A surface Si atom (bonded to F and 2 Si, and to O of the adsorbate; 1.4 Å below the adsorbate-free surface's top heavy atom; Si-F 1.61 Å, Si-Si 2.35 Å, Si-adsorbate O 1.65 Å) beside reacted H2O2 (split into 2 × OH (on Si)) on Si(100)-(2×1), with one F on each dimer atom (coverage 0.85 per nm²) was studied in r2SCAN on r2SCAN+rVV10 geometries (remark: other products may be lower), where its Bader charge on Si in the ground state equals 1.54 e and its Bader atomic charge q(Si) in the core-hole final state, hole charge counted equals 0.87 e.
Within r²SCAN, Si substituting for Nb at the (112) coherent twin boundary in Nb [Im-3m, no. 229] (after sliding sideways from the ideal structure) is found to have a Q_Bader(Si), site nearest the fault plane of -1.18 e, a d_NN(Si), site closest to fault plane of 2.78 Å, a Bader charge on Si in the bulk-like region far from the fault of -1.19 e, a shortest bond length of Si in the bulk-like region away from the fault of 2.826 Å and a relaxation volume at a bulk-like site far from the fault plane of -5.9 Å3.
Within r2SCAN on r2SCAN+rVV10 geometries, a Si atom (in H5Si2; bonded to 2 H and Si, and to O of the surface) of reacted Si2H6 (split into H5Si2 (on O) and H (on Si)) on dried non-crystalline SiO2 with strained, surface-exposed Si and free OH at an areal density of 1.4 nm⁻² (coverage 0.69 per nm²) (remark: one small patch, and a learned potential made the glass; the surface is metastable, as it has a lower form; other products may be lower) is found to have a Bader charge on Si in the ground state of 1.94 e, a Bader atomic charge q(Si) in the core-hole final state, hole charge counted of 1.31 e and an adsorbate Bader electron gain in the core-hole state (overstates charge transfer) of 0.24.
N on Si's site in β-Si3N4 [P63/m] (charge -3, atom: Si with 5 N at 1.70 to 1.89 Å, 1.9 Å from the defect) was studied in r²SCAN, where its ground-state Bader charge of Si equals 3.09 e and its Δq_Bader(Si) relative to the pristine bulk equals 0.01 e.
Within r2SCAN on r2SCAN+rVV10 geometries, a Si atom (bonded to 2 H, and to O of the surface) of intact adsorbed SiH2 on surface-hydroxylated (0001) α-Al2O3 (areal density of bridging OH = 15.3 nm⁻²) (coverage 0.73 per nm²) is found to have a Bader charge on Si in the ground state of 1.44 e, a Bader atomic charge q(Si) in the core-hole final state, hole charge counted of 1.22 e and an adsorbate Bader electron gain in the core-hole state (overstates charge transfer) of 0.36.
A surface Si atom (bonded to 4 Ni and Si, and to O of the adsorbate; level with the adsorbate-free surface's top heavy atom) beside intact adsorbed EtCOOH on clean (010)-oriented NiSi surface (Pnma convention, b shorter than a and c) (coverage 0.89 per nm²) was studied in r2SCAN on r2SCAN+rVV10 geometries (remark: the thin slab distorts; the surface is metastable, as it has a lower form; at best metastable, as a reacted form is lower; a bond of the surface opens), where its Bader charge on Si in the ground state equals 1.18 e and its Bader atomic charge q(Si) in the core-hole final state, hole charge counted equals 0.47 e.
Within r²SCAN, Si_Ti substitutional defect in amorphous TiSi (mean over sites) (remark: a learned potential made the glass) is found to have a Q_B(Si) of -0.48 e, a V_B(Si) of 17.6 Å3, a Si magnetic moment of 0.0 μ_B and a nearest-neighbour distance from Si of 2.46 Å.
A surface Si atom (bonded to 3 Co and 3 Si, and to Ga of the adsorbate; level with the adsorbate-free surface's top heavy atom) beside reacted GaEt3 (split into C4H10Ga (on Co and Si) and C2H5 (on Si)) on bare CoSi2(111), ending in a Si-Co-Si trilayer (coverage 0.91 per nm²) was studied in r2SCAN on r2SCAN+rVV10 geometries (remark: other products may be lower), where its Bader charge on Si in the ground state equals 0.39 e and its Bader atomic charge q(Si) in the core-hole final state, hole charge counted equals -0.46 e.
S at the Si position in 4H-SiC (4H polytype, charge +2, on the Si site with 4 C at 1.88 to 1.89 Å, atom: Si with 4 C at 1.86 to 1.95 Å, 3.1 Å from the defect) was studied in r²SCAN, where its ground-state Bader charge of Si equals 2.73 e and its Δq_Bader(Si) relative to the pristine bulk equals -0.01 e.
Within r²SCAN, interstitially incorporated Si in amorphous Ta50Si20N30 (relaxed from the largest voids, mean over sites) (remark: a learned potential made the glass) is found to have a QTAIM charge of Si at the equilibrium position of -0.38 e, a volume enclosed by the zero-flux surfaces around Si at its equilibrium site of 16.1 Å3, a magnetic moment of Si at its equilibrium site of 0.0 μ_B and a relaxed NN distance around Si of 2.14 Å.
Si on W's site at the top of the slip by 1/2[1-11] on (110) in W [Im-3m] was studied in r²SCAN, where its Q_Bader(Si), site nearest the fault plane equals -0.44 e, its d_NN(Si), site closest to fault plane equals 2.673 Å, its Bader charge on Si in the bulk-like region far from the fault equals -0.40 e, its shortest bond length of Si in the bulk-like region away from the fault equals 2.743 Å and its relaxation volume at a bulk-like site far from the fault plane equals -3.3 Å3.
an extra Si atom in amorphous Ti38B25N37 (relaxed from the largest voids, mean over sites) was studied in r²SCAN (remark: a learned potential made the glass), where its Bader charge of Si at the saddle point of the lowest-barrier hop equals 1.18 e, its volume enclosed by the zero-flux surfaces around Si at the lowest-barrier hop's saddle point equals 11.6 Å3, its on-site magnetic moment of silicon at the saddle point of the lowest-activation-energy hop equals 0.0 μ_B and its d_NN(Si) at the saddle point of the lowest-barrier hop equals 1.73 Å.
Within r2SCAN on r2SCAN+rVV10 geometries, a Si atom (bonded to N and 3 C) of intact adsorbed SiMe3(NMe2) on clean C54-TiSi2(001) (coverage 0.64 per nm²) (remark: the thin slab distorts; the surface is metastable, as it has a lower form; a bond of the surface opens) is found to have a Bader charge on Si in the ground state of 2.83 e.
Migration of the Si interstitial in Ta2N [P-31m, no. 162] was studied in r²SCAN, where its q_Bader(Si) at the transition state equals -0.47 e, its magnetic moment of Si at the transition state equals 0.0 μ_B, its V_rel (saddle point) equals 15.5 Å3, its nearest silicon-tantalum distance at the transition state equals 2.22 Å and its nearest silicon-nitrogen distance at the transition state equals 2.76 Å.
Within r2SCAN on r2SCAN+rVV10 geometries, a Si atom (in CH3Si; bonded to C, and to 2 Ru and Al of the surface) of reacted SiMeCl3 (split into CH3Si (on Al and Ru) and 3 × Cl (on Al and Ru)) on clean RuAl(110) (coverage 1.00 per nm²) (remark: other products may be lower) is found to have a Bader charge on Si in the ground state of 1.33 e, a Bader atomic charge q(Si) in the core-hole final state, hole charge counted of 0.16 e and an adsorbate Bader electron gain in the core-hole state (overstates charge transfer) of 1.82.
A Si atom (in C2H6Si; bonded to 2 C, and to 3 Co of the surface) of reacted SiMe3Cl (split into C2H6Si (on Co), CH3 (on Co) and Cl (on Co)) on Co(0001) (clean surface) (coverage 1.19 per nm²) was studied in r2SCAN on r2SCAN+rVV10 geometries (remark: other products may be lower), where its Bader charge on Si in the ground state equals 1.54 e, its Bader atomic charge q(Si) in the core-hole final state, hole charge counted equals 0.54 e and its adsorbate Bader electron gain in the core-hole state (overstates charge transfer) equals 1.38.